crystal & space group & case & functional & remark & result \\
\hline
TiSi & Pnma & randomly placed Ti atoms on Si sites, 12.0 per 100 lattice sites, or 24% of the Si sites, begun with parallel moments & LDA on PBEsol geometries & the lattice partly rebuilt itself on relaxing; a cell changed shape, which a film might not allow; relaxed without spin & electronic density of states at the Fermi energy, N(EF) 0.82 states/(eV atom) \\
orthorhombic Ni5Al3 & Cmmm, #65 & Ni randomly substituted for Al, defect site fraction 6.2/100 overall, 17% on Al sites, spin-polarized with FM initial guess & DFT (PBEsol) & - & electronic density of states at the Fermi energy, N(EF) 0.51 states/(eV atom) \\
non-crystalline Ti36Si54O10 & - & liquid-quenched & LDA on PBEsol geometries & not fully relaxed; a learned potential made the glass & Fermi-level density of states 0.52 states/(eV atom) \\
cubic NiAl & Pm-3m, #221 & F randomly substituted for Ni, 11.8 defects per 100 lattice sites, i.e. 24% of the Ni sublattice & DFT (PBEsol) & the lattice partly rebuilt itself on relaxing & electronic density of states at the Fermi energy, N(EF) 0.32 states/(eV atom) \\
TiSi2 & Fddd & free-standing 0.62 nm thick (010) film, with a the shortest axis and c the longest, 9 atomic layers, both faces Si-terminated and cut 0.72 Å above the next Ti layer, with 4.9 H atoms/nm² adsorbed in an ordered layer on the top face & RPBE on rescaled r2SCAN geometries & - & DOS at EF per conductor atom 0.402 states/(eV atom) \\
hexagonal Ru & P6_3/mmc, #194 & Br randomly substituted for Ru, c = 3.1/100 per lattice site & r2SCAN on PBEsol geometries & - & electronic density of states at the Fermi energy, N(EF) 0.79 states/(eV atom) \\
Pd2Al3 & P-3m1 & free-standing 1.48 nm thick (11-20) film, 7 atomic layers & RPBE on rescaled r2SCAN geometries & - & electronic density of states at the Fermi energy, N(EF) 0.372 states/(eV atom) \\
hexagonal TaN & P-6m2, #187 & freestanding (0001) thin film (t = 0.72 nm), 5-atomic-layer slab, Ta termination on both surfaces, ordered H overlayer adsorbed on the upper one at a coverage of 6.7 atoms/nm² & PBEsol + non-self-consistent spin-orbit coupling on rescaled r2SCAN geometries & functionals differ widely on its moments & DOS at EF per conductor atom 0.314 states/(eV atom) \\
hexagonal Os & P6_3/mmc, #194 & freestanding (0001) thin film (t = 1.08 nm), 5-atomic-layer slab, ordered N adsorption on the top side at a coverage of 7.7 × 10¹⁴ atoms/cm² & RPBE on rescaled r2SCAN geometries & - & DOS at EF per conductor atom 0.850 states/(eV atom) \\
cubic Ta & Im-3m, #229 & W randomly substituted for Ta, c = 6.0/100 per lattice site & r2SCAN on PBEsol geometries & - & electronic density of states at the Fermi energy, N(EF) 1.1 states/(eV atom) \\
cubic ScAl & Pm-3m, #221 & Sc randomly substituted for Al, defect site fraction 6.1/100 overall, 12% on Al sites, spin-polarized with FM initial guess & LDA on PBEsol geometries & relaxed without spin & electronic density of states at the Fermi energy, N(EF) 0.78 states/(eV atom) \\
Al & Fm-3m & randomly placed Zn atoms on Al sites, 5.8 per 100 lattice sites & r2SCAN on PBEsol geometries & - & electronic density of states at the Fermi energy, N(EF) 0.36 states/(eV atom) \\